Relaxed structures from a DFT study of these cases:
- N on O's site with added H near the interface of amorphous HfO2 on amorphous In3GaZn2O8
- N on O's site near the interface of amorphous HfO2 on amorphous In3GaZn2O8

They can include metastable forms and reference structures, such as a clean host or a free molecule. Learned potentials proposed many of the starting structures, and made any amorphous part.

A periodic cell (Ga10HHf40In30NO159Zn20, charge +5, net moment 1 μB), relaxed in r2SCAN:
261
Lattice="11 0 0 0 11 0 0 0 26.6804" pbc="T T T"
O 7.889 0.916 0.012
O 5.232 3.355 0
In 1.664 9.281 0.246
O 4.327 5.832 0.35
O 5.011 0.009 0.521
Ga 0.799 4.101 0.735
O 3.407 8.306 0.725
In 9.614 1.855 0.924
O 10.447 5.456 0.895
Zn 4.9 1.823 1.107
O 0.259 7.835 1.158
O 7.009 5.482 1.379
O 7.42 9.651 1.47
Zn 6.896 7.524 1.57
In 9.643 9.382 1.795
O 0.529 2.65 1.936
Zn 5.694 4.165 1.92
O 0.679 10.247 1.901
Zn 7.15 0.51 2.029
In 1.827 0.986 1.99
O 1.891 5.049 1.999
In 4.68 9.542 1.968
In 3.614 6.564 2.121
O 8.73 7.452 2.243
O 9.181 0.395 2.397
O 6.384 2.326 2.375
In 8.803 5.232 2.358
Ga 0.662 6.451 2.381
O 3.491 2.152 2.509
O 9.068 3.183 2.776
O 5.307 7.689 2.813
O 3.034 10.465 3.087
Zn 3.01 3.866 3.256
O 4.615 5.006 3.336
O 2.036 7.354 3.257
O 5.731 10.793 3.343
O 10.518 5.779 3.661
In 1.442 9.252 3.698
Zn 4.223 0.893 3.905
Zn 7.519 2.486 3.899
In 10.896 3.53 3.946
O 10.261 9.195 3.977
O 0.632 1.392 4.329
O 7.876 5.56 4.32
In 9.882 0.261 4.433
In 9.121 7.399 4.49
In 5.79 6.442 4.609
O 7.854 0.656 4.767
O 1.897 3.834 4.897
O 7.172 8.031 4.948
In 6.536 9.922 5.07
O 3.748 1.431 5.661
O 7.136 3.067 5.702
O 9.865 3.755 5.738
O 3.905 6.822 5.685
O 1.718 8.856 5.75
Ga 8.105 4.625 5.939
In 1.795 1.951 5.977
O 4.606 9.693 6.04
H 0.948 8.409 6.139
In 2.683 5.264 6.276
O 6.269 5.417 6.435
O 9.765 7.776 6.491
Ga 3.391 8.374 6.516
O 9.949 0.29 6.563
In 7.846 1.332 6.815
Zn 5.528 3.451 6.881
Ga 4.399 0.271 7.028
O 7.434 10.161 7.027
Zn 9.329 9.528 7.085
N 2.18 0.02 7.245
O 5.778 1.463 7.332
O 3.8 4.068 7.512
O 1.049 5.58 7.451
In 10.617 4.065 7.711
O 8.695 5.189 7.682
O 0.954 2.337 7.903
Zn 6.166 6.298 8.048
Ga 9.114 6.955 7.983
O 1.364 10.499 8.026
O 9.02 2.402 8.182
O 2.934 8.054 8.271
In 10.429 0.824 8.547
O 7.501 7.623 8.713
O 4.615 10.474 8.763
Zn 1.511 6.759 8.944
In 6.667 9.711 8.889
O 6.215 3.666 8.967
O 9.758 9.809 9.036
Zn 5.689 1.644 9.325
O 10.428 6.968 9.303
Zn 2.074 2.083 9.473
O 7.264 0.596 9.637
In 8.126 3.683 9.643
In 4.287 4.405 9.578
In 2.823 9.671 9.657
O 10.212 4.247 9.847
O 5.326 6.334 9.784
O 3.979 2.332 9.858
O 2.649 5.691 10.232
Ga 10.478 8.73 10.325
O 1.323 8.262 10.547
O 2.213 0.412 10.587
O 10.355 1.116 10.568
Ga 9.883 5.924 10.818
In 7.06 7.109 10.934
O 6.402 9.08 10.873
O 8.089 5.326 11.13
O 1.648 2.93 11.217
In 3.881 7.11 11.184
In 8.42 0.68 11.313
O 9.142 7.751 11.327
O 8.422 2.76 11.616
O 3.676 9.137 11.556
In 10.585 3.007 11.651
Zn 0.783 0.373 11.891
In 3.611 1.877 11.906
Ga 5.268 10.057 11.906
O 4.093 4.075 12.004
In 2.052 4.777 12.111
O 10.803 9.685 12.102
O 5.472 0.867 12.218
O 10.91 5.253 12.199
O 5.523 6.738 12.526
In 1.365 8.346 12.776
Zn 8.063 4.219 12.896
O 7.929 10.582 12.948
O 2.662 6.634 13.046
O 10.784 1.504 13.169
Ga 5.036 5.059 13.229
In 9.177 8.815 13.195
O 2.584 0.925 13.465
O 6.414 4.018 13.764
O 10.755 7.479 13.842
O 5.257 9.807 13.773
O 1.266 3.914 13.934
O 7.781 7.637 14.059
Zn 5.934 7.94 14.095
Hf 6.405 0.44 14.325
O 9.242 4.514 14.383
Hf 10.99 5.562 14.397
Zn 3.367 10.38 14.389
O 2.3 8.739 14.63
Hf 1.232 2.022 14.695
Zn 9.875 0.702 14.809
O 4.345 5.305 14.938
O 5.178 1.908 15.086
O 8.145 0.383 15.374
Hf 3.171 7.005 15.374
O 0.576 10.922 15.36
Zn 8.312 6.704 15.611
O 10.514 2.414 15.691
O 4.934 7.96 15.719
Hf 5.833 3.888 15.768
O 1.516 5.91 15.805
O 2.503 2.365 16.216
O 10.014 5.926 16.239
O 5.916 10.779 16.215
O 7.5 2.756 16.321
O 3.157 10.697 16.308
Hf 9.267 3.831 16.439
O 6.959 5.434 16.377
Hf 1.393 9.716 16.722
Hf 4.362 1.2 16.885
O 7.669 7.944 17.05
Hf 7.819 0.899 17.336
O 4.699 3.402 17.343
O 2.529 7.833 17.261
Hf 5.848 8.937 17.253
O 10.83 8.275 17.366
O 0.159 4.118 17.587
O 9.524 10.681 17.647
Hf 0.671 6.401 17.652
Hf 2.033 3.311 17.906
O 9.256 2.084 18.227
O 8.64 4.636 18.206
O 5.979 1.282 18.329
Hf 9.076 8.803 18.34
Hf 7.093 6.012 18.362
O 5.34 7.393 18.455
O 4.527 9.924 18.541
O 7.268 10.035 18.536
O 1.321 10.662 18.487
O 3.383 1.887 18.681
O 2.215 5.178 18.703
O 0.911 2.135 19.119
Hf 10.507 0.565 19.236
Hf 10.073 3.679 19.432
O 6.008 4.814 19.38
Hf 3.642 8.162 19.401
Hf 5.256 3.002 19.451
O 10.708 5.875 19.496
O 8.374 7.18 19.486
O 1.524 7.722 19.729
O 10.04 9.484 20
Hf 2.534 0.675 20.104
Hf 5.942 10.736 20.056
O 6.841 2.412 20.511
Hf 1.56 5.773 20.622
O 4.538 1.049 20.742
O 9.84 1.944 20.697
O 8.743 4.504 20.74
O 3.649 6.585 20.667
O 2.751 9.709 20.744
O 5.127 9.059 20.924
O 0.663 0.188 21.009
O 0.509 3.99 21.032
Hf 9.328 6.35 21.13
O 4.307 3.686 21.156
Hf 0.735 9.074 21.181
O 7.381 10.695 21.399
O 2.323 1.929 21.729
O 0.14 6.979 21.879
Hf 7.508 3.471 21.974
Hf 0.341 2.142 22.064
O 8.048 7.614 22.079
Hf 4.424 5.483 22.211
O 6.435 5.194 22.38
O 2.29 5.596 22.526
Hf 3.942 9.142 22.589
Hf 8.229 9.523 22.645
Hf 4.162 2.161 22.665
O 1.996 8.56 22.82
O 10.24 9.406 22.796
O 4.198 0.044 23.127
O 8.868 5.374 23.103
O 6.216 2.358 23.277
O 8.915 2.593 23.273
O 4.839 7.365 23.278
O 0.641 0.66 23.736
O 4.087 4.058 23.661
O 0.454 3.234 23.812
Hf 7.252 6.591 23.753
Hf 1.405 6.854 23.766
O 7.252 8.649 24.249
O 8.617 10.89 24.288
Hf 9.744 4.163 24.498
O 3.246 1.861 24.604
Hf 7.537 1.691 24.657
Hf 10.531 10.257 24.668
O 10.971 5.889 24.844
O 6.132 0.195 24.942
O 3.757 9.193 24.859
O 5.777 5.815 25.011
O 2.842 6.299 25.048
O 0.588 8.482 25.23
Hf 4.119 0.113 25.254
Hf 1.195 1.903 25.273
O 8.057 3.475 25.512
O 8.419 6.307 25.512
Hf 3.844 4.375 25.617
Hf 4.509 7.4 25.59
Hf 7.303 9.854 26.006
O 10.825 0.582 26.196
O 10.602 3.15 26.201
Zn 6.939 4.852 26.239
Hf 10.119 7.087 26.221
O 9.284 9.085 26.248
O 2.158 3.543 26.294
O 2.368 0.324 26.526
O 6.072 8.299 26.619

A periodic cell (Ga10HHf40In30NO159Zn20, charge +6), relaxed in r2SCAN:
261
Lattice="11 0 0 0 11 0 0 0 26.6804" pbc="T T T"
O 5.201 3.34 0.04
In 1.649 9.258 0.287
O 4.264 5.815 0.387
O 5.014 10.962 0.538
Ga 0.746 4.118 0.714
O 3.391 8.286 0.783
In 9.573 1.83 0.923
O 10.385 5.445 0.901
Zn 4.894 1.778 1.092
O 0.227 7.796 1.185
O 6.949 5.425 1.422
O 7.374 9.636 1.505
Zn 6.857 7.492 1.588
In 9.573 9.361 1.824
O 0.473 2.664 1.886
O 0.642 10.203 1.918
In 1.759 0.968 1.976
Zn 5.654 4.099 1.987
O 1.834 5.041 2.026
In 4.757 9.509 2.011
Zn 7.146 0.455 2.163
In 3.563 6.543 2.168
O 9.174 0.393 2.436
In 8.76 5.225 2.361
Ga 0.61 6.438 2.431
O 8.698 7.425 2.368
O 3.433 2.141 2.473
O 6.252 2.235 2.511
O 8.998 3.17 2.775
O 5.284 7.637 2.885
O 3.056 10.447 2.996
Zn 2.924 3.82 3.26
O 1.984 7.318 3.348
O 4.544 4.956 3.389
O 5.719 10.689 3.592
O 10.483 5.69 3.704
In 1.486 9.259 3.714
Zn 4.21 0.898 3.807
Zn 7.527 2.448 3.916
In 10.859 3.483 3.885
O 10.287 9.149 4.032
O 0.604 1.329 4.081
In 9.893 0.191 4.427
O 7.814 5.508 4.359
In 9.111 7.377 4.526
In 5.756 6.382 4.613
O 7.942 0.661 4.885
O 1.833 3.671 4.942
O 7.164 7.91 5.198
In 6.634 9.836 5.242
O 3.482 1.26 5.602
O 3.826 6.723 5.648
O 6.966 3.035 5.746
O 9.715 3.486 5.69
O 1.89 9.277 5.792
In 1.475 1.587 5.911
Ga 8.026 4.553 5.922
In 2.678 5.101 6.24
Ga 3.331 8.317 6.401
O 10.726 0.172 6.461
O 6.151 5.366 6.517
O 9.945 7.735 6.455
O 4.755 9.566 6.465
Zn 0.171 9.199 6.705
Ga 4.409 0.318 6.813
In 7.742 1.39 6.839
Zn 5.453 3.517 7.033
O 7.49 10.333 7.139
O 1.033 5.335 7.43
O 5.632 1.459 7.493
In 10.562 3.879 7.579
O 8.749 5.129 7.607
O 0.95 2.262 7.844
O 3.649 4.005 7.821
Ga 9.275 6.905 7.89
Zn 6.237 6.434 8.016
O 2.911 7.735 8.138
O 9 2.133 8.313
O 3.216 0.006 8.364
In 10.537 0.599 8.544
O 7.705 7.501 8.718
O 0.496 9.653 8.695
Zn 1.516 6.427 8.905
O 6.332 3.671 8.98
In 7.324 9.601 8.999
Zn 2.305 3.008 9.081
N 2.726 0.895 9.194
O 10.542 6.999 9.282
Zn 5.84 1.76 9.438
In 2.389 9.217 9.404
In 8.252 3.719 9.633
O 10.307 4.276 9.765
In 4.525 4.508 9.808
O 5.428 6.401 9.808
O 9.219 10.098 9.752
O 4.195 2.409 10.098
O 2.297 0.363 10.211
O 6.861 0.387 10.182
O 2.773 5.79 10.287
Ga 10.515 8.799 10.259
O 10.757 1.127 10.569
Ga 9.96 5.959 10.81
O 6.33 8.916 10.753
O 1.297 8.162 10.859
O 1.839 3.099 11.041
In 7.153 7.053 11
O 3.842 9.387 11.066
O 8.183 5.279 11.159
In 3.987 7.27 11.235
In 8.793 0.623 11.257
O 9.235 7.725 11.329
O 8.585 2.698 11.511
In 10.776 3.049 11.556
Ga 6.05 10.463 11.741
H 3.31 9.785 11.769
In 3.76 2.129 12.111
O 4.177 4.248 12.095
Zn 0.782 0.392 12.191
In 2.121 4.906 12.153
O 10.982 5.268 12.185
O 10.767 9.751 12.237
O 5.573 1.164 12.453
O 5.575 6.828 12.552
O 7.776 10.552 12.749
Zn 8.103 4.024 12.894
In 1.206 8.268 12.955
O 2.773 6.754 13.075
O 2.481 0.84 13.215
O 10.684 1.634 13.199
In 9.121 8.813 13.189
Ga 5.138 5.206 13.341
O 5.239 9.944 13.562
O 6.443 4.042 13.787
O 1.322 3.885 13.881
O 10.62 7.399 13.919
Zn 5.916 8.164 14.048
O 7.728 7.678 14.065
Hf 6.339 0.567 14.372
O 9.241 4.427 14.383
Hf 10.951 5.479 14.43
Zn 3.423 10.374 14.373
O 2.262 8.782 14.665
Hf 1.198 2.023 14.757
Zn 9.854 0.749 14.897
O 4.368 5.358 15.012
O 5.044 1.961 15.11
O 8.122 0.338 15.312
O 0.574 10.961 15.302
Hf 3.163 7.044 15.431
Zn 8.279 6.73 15.614
O 10.544 2.456 15.736
O 4.898 8.087 15.656
Hf 5.801 3.893 15.808
O 1.487 5.926 15.787
O 2.47 2.419 16.232
O 9.959 5.895 16.242
O 3.106 10.76 16.24
O 5.863 10.824 16.211
O 7.453 2.694 16.256
O 6.99 5.399 16.388
Hf 9.193 3.832 16.496
Hf 1.365 9.728 16.731
Hf 4.318 1.214 16.948
O 7.629 7.949 17.046
O 2.505 7.886 17.247
Hf 7.784 0.877 17.336
O 10.799 8.28 17.343
Hf 5.812 8.96 17.263
O 4.695 3.408 17.38
O 0.116 4.14 17.607
O 9.502 10.687 17.62
Hf 0.62 6.392 17.674
Hf 1.988 3.334 17.946
O 9.207 2.099 18.191
O 8.586 4.635 18.235
Hf 9.051 8.805 18.341
O 5.968 1.292 18.351
Hf 7.055 6.036 18.382
O 5.289 7.406 18.419
O 4.485 9.961 18.518
O 7.239 10.043 18.52
O 1.302 10.683 18.464
O 3.348 1.904 18.704
O 2.177 5.211 18.691
O 0.87 2.138 19.115
Hf 10.478 0.571 19.24
O 5.965 4.85 19.396
Hf 3.61 8.182 19.443
Hf 5.242 3.024 19.499
Hf 10.033 3.688 19.467
O 10.663 5.893 19.496
O 8.334 7.198 19.493
O 1.496 7.738 19.725
O 10.021 9.501 19.975
Hf 2.505 0.689 20.14
Hf 5.907 10.743 20.077
O 6.828 2.449 20.53
Hf 1.52 5.793 20.645
O 9.808 1.945 20.68
O 3.614 6.59 20.675
O 4.513 1.054 20.759
O 8.71 4.516 20.76
O 2.708 9.723 20.756
O 5.07 9.059 20.906
O 0.623 0.192 21.004
O 0.483 3.994 21.021
O 4.271 3.693 21.176
Hf 9.277 6.365 21.172
Hf 0.695 9.079 21.206
O 7.342 10.681 21.405
O 2.284 1.931 21.75
O 0.104 6.984 21.872
Hf 7.474 3.495 22.025
Hf 0.294 2.137 22.091
O 7.997 7.623 22.099
Hf 4.385 5.491 22.247
O 6.391 5.205 22.408
O 2.249 5.607 22.534
Hf 3.906 9.133 22.623
Hf 4.137 2.165 22.703
Hf 8.19 9.529 22.685
O 1.963 8.557 22.826
O 10.208 9.399 22.802
O 4.162 0.035 23.143
O 8.822 5.388 23.115
O 6.184 2.35 23.279
O 8.913 2.593 23.262
O 4.819 7.369 23.285
O 0.598 0.664 23.739
O 4.048 4.058 23.679
O 0.441 3.243 23.809
Hf 7.2 6.61 23.802
Hf 1.378 6.854 23.805
O 7.23 8.658 24.282
O 8.606 10.898 24.288
Hf 9.713 4.161 24.502
O 3.227 1.855 24.626
Hf 7.519 1.671 24.678
Hf 10.5 10.254 24.696
O 10.929 5.891 24.85
O 3.704 9.177 24.876
O 6.101 0.191 24.959
O 5.723 5.805 25.043
O 2.8 6.282 25.06
Hf 4.089 0.094 25.276
Hf 1.167 1.902 25.28
O 0.563 8.477 25.253
O 8.001 3.501 25.463
O 8.374 6.32 25.544
Hf 3.822 4.366 25.648
Hf 4.466 7.396 25.649
Hf 7.248 9.858 26.094
O 10.813 0.575 26.209
O 10.553 3.14 26.18
Hf 10.085 7.091 26.234
O 2.115 3.552 26.293
Zn 6.894 4.835 26.271
O 9.25 9.084 26.274
O 2.343 0.312 26.532
O 6.015 8.273 26.622
O 7.871 0.953 26.665

A periodic cell (Ga10HHf40In30NO159Zn20, charge +4), relaxed in r2SCAN:
261
Lattice="11 0 0 0 11 0 0 0 26.6804" pbc="T T T"
O 5.202 3.34 0.046
In 1.65 9.265 0.295
O 4.274 5.824 0.372
O 5.011 10.965 0.538
Ga 0.747 4.124 0.705
O 3.401 8.298 0.768
In 9.573 1.837 0.944
O 10.38 5.449 0.887
Zn 4.919 1.778 1.116
O 0.23 7.802 1.175
O 6.96 5.437 1.415
O 7.384 9.658 1.496
Zn 6.863 7.513 1.591
In 9.583 9.378 1.836
O 0.483 2.672 1.879
O 0.656 10.202 1.929
In 1.76 0.973 2.015
Zn 5.685 4.103 2.005
O 1.842 5.056 1.995
In 4.747 9.526 2.022
Zn 7.165 0.444 2.237
In 3.576 6.549 2.153
In 8.766 5.253 2.374
Ga 0.621 6.449 2.424
O 8.701 7.449 2.358
O 9.188 0.403 2.465
O 3.45 2.136 2.484
O 6.29 2.25 2.515
O 9.008 3.192 2.763
O 5.283 7.652 2.864
O 3.054 10.448 3.024
Zn 2.942 3.833 3.247
O 2.001 7.327 3.32
O 4.558 4.976 3.377
O 5.724 10.705 3.588
O 10.487 5.723 3.691
In 1.49 9.25 3.753
Zn 4.21 0.897 3.858
Zn 7.557 2.466 3.944
In 10.863 3.509 3.892
O 10.286 9.16 4.024
O 0.599 1.345 4.083
O 7.813 5.556 4.352
In 9.908 0.19 4.488
In 9.085 7.42 4.545
In 5.745 6.426 4.63
O 7.96 0.687 4.911
O 1.838 3.727 4.887
O 7.129 7.98 5.148
In 6.555 9.896 5.314
O 3.505 1.286 5.614
O 9.709 3.573 5.667
O 3.842 6.767 5.676
O 6.988 3.053 5.756
O 1.869 9.196 5.809
In 1.511 1.628 5.9
Ga 8.022 4.594 5.924
In 2.66 5.134 6.239
O 10.818 0.176 6.497
O 6.194 5.397 6.501
O 9.903 7.796 6.475
Ga 3.349 8.344 6.486
O 4.712 9.651 6.533
Zn 0.2 9.195 6.796
In 7.755 1.399 6.888
Ga 4.258 0.381 7.003
Zn 5.45 3.526 7.001
O 7.494 10.337 7.14
O 0.992 5.561 7.345
O 5.632 1.476 7.47
In 10.583 4.025 7.556
O 8.76 5.178 7.611
O 0.966 2.519 7.678
O 3.685 4.052 7.74
Ga 9.312 6.938 7.929
Zn 6.257 6.406 8.042
O 2.978 7.823 8.241
O 2.877 0.115 8.265
O 9.044 2.143 8.309
In 10.776 0.68 8.576
O 7.719 7.487 8.723
O 0.452 9.515 8.794
Zn 1.583 6.5 8.902
O 6.343 3.704 8.973
In 7.29 9.579 8.985
Zn 2.341 2.816 9.102
N 2.003 0.875 9.241
O 10.598 7.024 9.349
Zn 5.777 1.782 9.405
In 2.449 9.413 9.43
In 8.266 3.689 9.627
O 9.15 10.152 9.699
O 10.296 4.295 9.785
In 4.493 4.519 9.774
O 5.387 6.431 9.799
O 4.132 2.465 9.989
O 6.734 0.369 10.151
Ga 10.367 8.847 10.22
O 2.736 5.674 10.272
O 2.33 0.317 10.508
O 10.592 1.189 10.573
Ga 9.954 5.944 10.822
O 6.562 8.908 10.832
O 1.915 8.138 11.008
O 1.773 3.026 11.131
In 7.093 6.988 11.05
O 4.177 9.542 11.089
In 8.651 0.641 11.175
O 8.167 5.26 11.172
In 3.867 7.306 11.158
O 9.206 7.692 11.309
O 8.529 2.708 11.552
In 10.72 3.031 11.625
H 3.478 9.949 11.62
Ga 5.891 10.409 11.69
In 3.631 1.976 11.943
Zn 0.831 0.355 11.959
O 10.85 9.617 12.013
O 4.15 4.151 12.091
In 2.118 4.834 12.168
O 10.974 5.277 12.206
O 5.496 1.116 12.443
O 5.418 6.812 12.531
O 7.791 10.575 12.767
Zn 8.085 4.068 12.9
In 1.249 8.261 12.974
In 9.101 8.819 13.112
O 10.747 1.499 13.176
O 2.485 0.819 13.317
Ga 5.049 5.154 13.318
O 2.648 6.605 13.268
O 5.247 9.903 13.625
O 6.443 4.106 13.802
O 1.255 3.856 13.92
O 10.607 7.457 13.927
O 7.713 7.622 13.982
Zn 5.892 8.104 14.03
Hf 6.338 0.518 14.326
O 9.268 4.437 14.376
Hf 10.975 5.514 14.422
Zn 3.415 10.368 14.371
Hf 1.205 1.974 14.721
O 2.278 8.762 14.708
Zn 9.849 0.705 14.829
O 4.357 5.301 15.033
O 5.106 1.949 15.131
O 8.117 0.339 15.313
O 0.547 10.899 15.338
Hf 3.159 6.974 15.417
Zn 8.273 6.72 15.568
O 10.521 2.396 15.717
O 4.903 8.02 15.668
Hf 5.819 3.881 15.8
O 1.482 5.883 15.841
O 2.476 2.381 16.221
O 9.962 5.9 16.238
O 5.879 10.804 16.217
O 7.485 2.711 16.284
O 3.124 10.736 16.267
O 6.986 5.41 16.384
Hf 9.236 3.816 16.467
Hf 1.387 9.703 16.72
Hf 4.335 1.205 16.925
O 7.643 7.947 17.02
Hf 5.815 8.939 17.24
Hf 7.79 0.868 17.315
O 2.508 7.841 17.282
O 4.692 3.406 17.38
O 10.805 8.267 17.358
O 0.12 4.112 17.603
O 9.497 10.671 17.625
Hf 0.628 6.39 17.682
Hf 1.997 3.312 17.921
O 9.22 2.071 18.212
O 8.601 4.613 18.224
O 5.973 1.281 18.347
Hf 9.05 8.794 18.331
Hf 7.07 6.012 18.365
O 5.307 7.39 18.427
O 4.492 9.928 18.523
O 7.239 10.022 18.521
O 1.306 10.663 18.473
O 3.356 1.891 18.698
O 2.179 5.177 18.71
O 0.882 2.123 19.114
Hf 10.484 0.555 19.23
O 5.98 4.831 19.388
Hf 3.61 8.156 19.414
Hf 5.242 3.009 19.483
Hf 10.034 3.666 19.456
O 10.668 5.866 19.505
O 8.345 7.181 19.481
O 1.491 7.713 19.734
O 10.02 9.483 19.98
Hf 2.508 0.672 20.122
Hf 5.912 10.722 20.06
O 6.83 2.441 20.528
Hf 1.524 5.767 20.643
O 4.519 1.039 20.75
O 9.818 1.925 20.687
O 3.619 6.576 20.672
O 2.717 9.702 20.745
O 8.717 4.501 20.759
O 5.084 9.047 20.91
O 0.633 0.176 21.006
O 0.484 3.975 21.032
O 4.28 3.684 21.173
Hf 9.284 6.351 21.16
Hf 0.7 9.066 21.197
O 7.346 10.676 21.398
O 2.293 1.917 21.741
O 0.105 6.971 21.878
Hf 7.473 3.488 22.017
Hf 0.305 2.124 22.084
O 8.007 7.619 22.089
Hf 4.389 5.483 22.241
O 6.397 5.204 22.4
O 2.254 5.596 22.536
Hf 3.914 9.129 22.607
Hf 4.141 2.153 22.692
Hf 8.2 9.526 22.673
O 1.969 8.55 22.82
O 10.218 9.393 22.804
O 4.17 0.03 23.139
O 8.827 5.386 23.112
O 6.186 2.346 23.276
O 8.913 2.591 23.258
O 4.823 7.365 23.279
O 0.607 0.657 23.745
O 4.055 4.05 23.678
O 0.443 3.232 23.808
Hf 7.207 6.612 23.793
Hf 1.382 6.852 23.799
O 7.237 8.662 24.269
O 8.611 10.899 24.277
Hf 9.72 4.157 24.494
O 3.227 1.846 24.619
Hf 7.527 1.674 24.675
Hf 10.502 10.251 24.698
O 10.932 5.89 24.847
O 3.712 9.178 24.866
O 6.104 0.197 24.961
O 5.731 5.804 25.033
O 2.808 6.285 25.052
Hf 4.092 0.093 25.277
Hf 1.17 1.895 25.288
O 0.569 8.477 25.251
O 8 3.512 25.449
O 8.376 6.333 25.534
Hf 3.831 4.367 25.646
Hf 4.476 7.401 25.64
Hf 7.258 9.87 26.095
O 10.814 0.57 26.212
O 10.551 3.137 26.177
Hf 10.088 7.094 26.231
O 2.116 3.559 26.277
Zn 6.901 4.844 26.271
O 9.256 9.09 26.269
O 2.346 0.314 26.532
O 7.891 0.962 26.65
O 6.03 8.276 26.608
